DFT results

At the r²SCAN level, an O atom (bonded to 2 In and 1 Ga; 2.69 Å from the defect) at an O vacancy holding two H (charge 0; as two H on metals; the missing O was bonded to 2 In and 1 Ga; nearest metals Ga at 1.8 Å, In at 2.3 Å, In at 2.4 Å, Ga at 3.2 Å and Ga at 3.4 Å) in underdense amorphous InGaZnO4 of density 5.24 g/cm³ (remark: not checked against measurements; a learned potential made the glass; with the core hole its sign may differ) shows an initial-state ΔBE(O 1s) vs. the O mean in the defect-free film of 0.14 eV and an initial-state O 1s core-level shift (CLS) from the same atom's binding energy in the pristine structure of 0.37 eV.